We ran r²SCAN on La3Ti3Al2C2 (lanthanum titanium aluminum carbide) in Fmmm, orthorhombic and found that its avg. distance from La to its 2 NNs is 2.636 Å.